Simulation summary

formula & space group & functional & mean atomic volume [Å³/atom] \\
\hline
NaAg2CuTe2 & R3m & r2SCAN meta-GGA & 24 \\